Calculated properties

a parallel bilayer of MoSi2N4 with its upper layer shifted 1/6 of the cell's long diagonal from AbBcBbA AbBcBbA stacking, at +4% biaxial strain, sites lettered from the bottom, anions in capitals, AbBcBbA BcCaCcB is at 1/3 | r²SCAN+rVV10 (remark: not checked against measurements) | E − E(AbBcBbA BcCaCcB): 49.39 meV per unit cell | vertical separation between the closest atomic planes of neighboring layers: 3.282 Å | ΔV (top vacuum − bottom vacuum): 37.2 mV
Ru (P6<sub>3</sub>/mmc, no. 194), interstitial B paired with Ti substituting for Ru, cell with 96 lattice sites, defect–defect distance 2.12 Å, 2 bridging host atoms, B 5-fold coordinated to Ru | DFT (r2SCAN) (remark: not checked against measurements) | binding energy of the complex (positive if association is favoured): 0.162 eV
hydroxylated monoclinic HfO<sub>2</sub>(001), with 7.6 bridging OH per nm², reaction O-Zr(C5H5)(NMe2)2* + H2O → O-Zr(C5H5)(NMe2)(OH)* + HNMe2 (co-reactant's ligand exchange; following O-H* + ZrCp(NMe2)3 → O-Zr(C5H5)(NMe2)2* + HNMe2; the grafted Zr is bonded to two O and one OH of the surface), slab area 1.06 nm² per cell | HSE06-D3(BJ)//r²SCAN+rVV10 | calculated E<sub>LUMO</sub> − E<sub>HOMO</sub> of the thin slab before the step (surface states counted): 4.64 eV | slab HOMO energy vs. vacuum before reaction: -5.83 eV | slab ε<sub>LUMO</sub> referenced to the vacuum level (before reaction): -1.19 eV | calculated thin-slab band gap including surface states at the transition state: 4.49 eV | calculated band gap of the thin slab after the reaction step (surface states included, any gas-phase product removed): 4.68 eV | E<sub>HOMO</sub> − E<sub>vac</sub> of the slab after the reaction step with any gaseous product removed: -6.50 eV
monoclinic Ga<sub>2</sub>O<sub>3</sub>, vanadium at the Ga position, charge +1, spin 1/2, on the Ga site with 6 O at a mean 2.00 Å, about Cs symmetry, nucleus: Ga with 4 O at 1.82 to 1.87 Å, 3.32 Å from the atom with the most spin, mean of 2 alike | DD-PBE0 on HSE06 geometries (remark: the isotropic part lacks core polarization) | ⁶⁹Ga isotropic hyperfine coupling: 43.8 MHz | axial hyperfine coupling constant b of ⁶⁹Ga (with A∥ = a + 2b): 2.22 MHz
hexagonal ZnO (P63mc) with Re substituting for 2.78% of the Zn atoms (1.2×10²¹ cm⁻³), periodic array of neutral dopants, at the undoped r2SCAN lattice, second-lowest competing form, site symmetry m | DFT (r2SCAN) (remark: not checked against measurements) | energy difference from the preferred form (site symmetry 1): 0.19 eV | mean NN distance d<sub>NN</sub> of Re: 2.024 Å | min. NN distance of Re: 1.845 Å | longest Re nearest-neighbor bond length: 2.106 Å | off-site displacement of the rhenium atom: 0.56 Å | total moment μ<sub>tot</sub> per dopant: 1.18 Bohr magnetons
TS of the protolysis Ga(C<sub>2</sub>H<sub>5</sub>)(CH<sub>3</sub>O)<sub>2</sub>(g) + CH<sub>3</sub>OH(g) → Ga(CH<sub>3</sub>O)<sub>3</sub>(g) + C<sub>2</sub>H<sub>6</sub>(g), along the singlet reaction coordinate | ωB97X-D3(BJ) | length of the developing hydrogen–carbon bond: 1.43 Å | MBO of the forming H–C bond: 0.41
Si-H bond cleavage in SiH(SiH<sub>3</sub>)<sub>2</sub>-H (Si cluster model) by aqueous HF, no added explicit water, 1 mol L⁻¹ etchant, direct reaction path bypassing any adduct | ωB97M-V/C-PCM//B3LYP-D4 (remark: this method missed its lab check) | relative Gibbs energy of the pre-reactive complex (25 °C, separated reactants as zero): 22.4 kJ mol⁻¹ | ΔG<sub>TS</sub> relative to the free reactants at 25 °C (Si–F formed, Si–H broken, H transferred): 172.4 kJ mol⁻¹ | ΔG<sub>PC</sub> relative to isolated reactants (T = 25 °C): -63.0 kJ mol⁻¹
2H-MoTe<sub>2</sub> (P63/mmc) substitutionally doped with iodine to 5.4×10²⁰ cm⁻³ (2.08% of the tellurium sites), bulk layered compound, periodic impurities in the neutral charge state, lattice vectors from r2SCAN+rVV10 before doping, SOC off | LAK on r²SCAN+rVV10 geometries (remark: the same calculation in HSE06 missed its lab check) | c-axis optical effective mass of the undoped host at the same electron density in the rigid-band approximation: 0.589 m₀ | rigid-band optical mass m*<sub>opt</sub> perpendicular to c of the undoped crystal at matched electron density: 0.611 m₀
free-standing wz-ZnO(0001) (bulk space group P6_3mc, thickness of 6 cation layers), (2×2) cell, F⁻(ads) on the + face, H⁺(ads) on the − face, 1 of each per 36 Å² | r²SCAN on r²SCAN+rVV10 geometries (remark: not checked against measurements; unsure, as the film's gap is nearly or fully closed in r2SCAN+rVV10; includes the effect of the field from its faces' net charge; the bare film is only metastable) | E(products) − E(reactants) per pair of charges put on the faces when the bare slab takes up HF: -4.030 eV
amorphous oxide with a metal composition of In:Ga:Zn = 3:1:1, O atom (bonded to 3 In and 1 Zn; 2.34 Å from the defect) at an O vacancy holding one H (charge +1; as H on metal; the missing O was bonded to 2 In, 1 Ga and 1 Zn; nearest metals Ga at 1.8 Å, Zn at 2.3 Å, In at 2.6 Å, In at 2.9 Å and In at 3.1 Å) | DFT (r2SCAN) (remark: not checked against measurements; a learned potential made the glass; without the cell's charged background, about 0.2 eV higher per unit of positive charge; with the core hole its sign may differ) | initial-state O 1s core-level shift (CLS) from the mean O binding energy in the defect-free film: 0.11 eV | initial-state O 1s core-level binding energy shift relative to the same atom in the defect-free structure: 0.22 eV
Re-doped InGaZnO<sub>4</sub> (R3m, 11.1% of In sites substituted, 1.4×10²¹ cm⁻³), crystal with separate Ga and Zn layers, neutral dopants in a periodic supercell, undoped r2SCAN lattice parameters, without SOC | LAK on r²SCAN geometries (remark: the same calculation in HSE06 missed its lab check) | c-axis optical effective mass of the undoped host at the same electron density in the rigid-band approximation: 0.518 m₀ | rigid-band optical mass m*<sub>opt</sub> perpendicular to c of the undoped crystal at matched electron density: 0.444 m₀
amorphous In-Ga oxide (In:Ga = 2:1), O atom (bonded to 2 In and 1 Ga; 3.21 Å from the defect) at an O vacancy (charge 0; the missing O was bonded to 4 In; nearest metals In at 1.8 Å, In at 2.1 Å, In at 2.3 Å, In at 2.7 Å and Ga at 3.7 Å) | HSE06 on r²SCAN geometries (remark: such values missed their lab check; a learned potential made the glass) | ¹⁷O C_Q: 5.17 MHz